DFT results

formula; symmetry; case; theory; nearest-neighbour distance d_NN of Nb (neighbour: N), charge -3 [Å]; Nb off-site displacement, q = -3 [Å]; nearest-neighbour distance d_NN of Nb (neighbour: N), charge -5 [Å]; Nb off-site displacement, q = -5 [Å]
Si₂CN₄; Aea2; Nb substituting for C (Nb_C); DD-RSH-CAM; 1.81; 1.25; 1.84; 1.50